DFT results

| formula | space group | system | functional | remark | result | experimental value |
|---|---|---|---|---|---|---|
| NbB3 | C2/c, #15 | Ta_Nb, x_Ta = 8.33% | hybrid DFT (HSE06) | - | average DOS within approximately ±0.4 eV of the Fermi level 0.192 states/eV per atom | - |
| CaMnSb2 | P4/nmm, #129 | - | DFT (PBEsol) | not the ground state | enthalpy of formation -0.40 eV/atom | - |
| Cd5Zn2STe6 | P1, #1 | - | DFT (r2SCAN) | - | lattice parameter along the a axis 4.475 Å; unit-cell parameter b 7.727 Å; c 13.45 Å | - |
| Si4C3Ge | Pmn21 | - | hybrid DFT (HSE06) | - | average DOS within approximately ±0.4 eV of the Fermi level 0.098 states/eV per atom | - |
| TaRe3S4Te4 | R3m, #160 | - | r2SCAN+D3(BJ)-ATM | - | average DOS within approximately ±0.4 eV of the Fermi level 0.395 states/eV per atom | - |
| Zr2CuGe4 | Cmcm, #63 | Si_Ge (site 3 of 4), x_Si = 6.25% | DFT (r2SCAN) | - | average DOS within approximately ±0.4 eV of the Fermi level 0.304 states/eV per atom | - |
| WNiP | P31m, #157 | C_P (3-fold site), 1/9 substitution | PET-OMat-S (machine-learned potential) | - | substitutional energy 2.56 eV | - |
| SnSi4CGe4 | I-4m2 | P substituting for C, 1 in 5 | r2SCAN+SOC | - | substitutional energy -3.15 eV | - |
| InAl4N2P3 | R3m | - | HSE12s+SOC | - | calculated electronic band gap 0.58 eV | - |
| (110) Sc5Co4Ga surface | P4/mmm, #123 | 8.8 Å thick layer | hybrid DFT (HSE06) | - | work function φ 3.96 eV | - |
| (001) Mg4Co surface | C2/c, #15 | 15.6 Å thick layer | rMS-RPBEl | doubtful: it includes the strain energy of another functional's geometry | surface energy per unit area 0.87 J m-2 | - |
| Ta7NbC4 | P3m1, #156 | neutral V_Ta (site 2 of 7), 48-atom supercell, referenced to the pure elements | GAM | doubtful: it includes the strain energy of another functional's geometry | energy of formation 6.02 eV | - |
| SnSe5 | C2/m, #12 | two-dimensional (2D) nanosheet, 4L | rVV10 | - | CBM depth below vacuum 5.63 eV | - |
| (110) ScCo surface | Pm-3m, #221 | 6.5 Å thick layer | PBEsol+SOC | - | calculated electronic band gap 0.00 eV | bulk ScCo (CsCl type, Pm-3m): band gap = 0 eV (a metal, no gap) |
| Mg2Au4AgAl | R-3m | (11-20) surface, 4.5 Å film | DFT (r2SCAN) | - | work function φ 4.32 eV | - |
| (110) BaGaTaO5 surface | C2/c, #15 | 10.7 Å thick layer | rev-vdW-DF2 | - | ionization potential 5.51 eV | - |
| (100) In3NSb2 surface | I-4m2, #119 | 8.4 Å thick layer | DFT (r2SCAN) | - | average nearest-neighbor distance 2.485 Å; film thickness t from the outermost nuclear positions 7.272 Å; separation of the closest pair of atoms 2.122 Å | - |
| Ti4CuAl | P4/mmm | neutral Ti-on-Cu antisite, 24-atom cell | vdW-DF | - | average DOS within approximately ±0.4 eV of the Fermi level 1.072 states/eV per atom | - |
| Al5P2As2Sb | R3m | - | DFT (r2SCAN) | - | calculated electronic band gap 0.63 eV | - |
| CdHgS2 | Cmmm, #65 | - | DFT (r2SCAN) | doubtful | atomic volume 27.1 Å³/atom | - |
| Ba2CPNBr2 | Cm | - | r2SCAN50 | - | atomic volume 30.4 Å³/atom | - |
| MnNi3Se6 | R-3, #148 | - | DFT (PBEsol) | - | enthalpy of formation -0.35 eV/atom | - |
| (110) SrScCuSSe2 surface | Cmcm, #63 | 7.5 Å thick layer | DFT (PBEsol) | - | ionization potential 4.78 eV | - |
| Ti3Ta2NbGeSi2 | Amm2, #38 | - | DFT (PBEsol) | - | atomic volume 15.6 Å³/atom | - |